dielectric-dependent range-separated hybrid r2SCAN predicts that Ni_S point defect in suspended monolayer 1T-SnS2 (remark: a further charge may be stable; a charge is only barely stable) has a most stable charge with Fermi level in mid gap of 1 e, a highest stable charge of 2 e and a lowest stable charge of -1 e. hybrid DFT (HSE06) predicts that Fe on Al's site in Al7BN8 (Cm) (an ordered alloy, on the 4b site with 4 N neighbours at a mean 1.90 Å) (remark: less sure for a partly filled d or f shell; the host's gap may be too narrow; this method missed its lab check) has a transition level above valence band (+2/0) of 0.53 eV, a transition level below conduction band (+2/0) of 4.52 eV, a transition level above valence band (0/-1) of 2.92 eV and a transition level below conduction band (0/-1) of 2.13 eV. HSE06 ΔSCF on r2SCAN+rVV10 geometries gives a C atom (bonded to H and 2 C; one of 2 alike) of intact adsorbed pyridine on clean Si(111)(2×2), adatom–rest-atom model (coverage 0.65 per nm²) (remark: the real surface's full reconstruction is left out) a core-level C 1s binding energy (from the vacuum level of the adsorbate-free surface, calibrated to one measured line) of 288.86 eV. LAK ΔSCF on r2SCAN geometries predicts that an O atom (of a hydroxyl; neighbours Zn at 2.05 Å (which has 4 O), In at 2.18 Å (6 O), In at 2.22 Å (5 O); H at 1.020 Å; 1.02 Å from the defect) at interstitial H (charge +1; as a hydroxyl; nearest metals Zn at 2.2 Å, In at 2.5 Å, Zn at 2.5 Å, In at 2.5 Å and In at 2.6 Å) in amorphous In-Ga-Zn-O (In:Ga:Zn = 5:1:6) (remark: a learned potential made the glass; without the cell's charged background, about 0.2 eV higher per unit of positive charge) has a core-level O 1s binding-energy shift (relative to its element's mean in the defect-free film) of 0.99 eV.